{"formula": "LaAuO", "sg": "P4/nmm", "xc": "r2SCAN meta-GGA", "remark": "doubtful", "CBM effective mass [m0]": 0.32}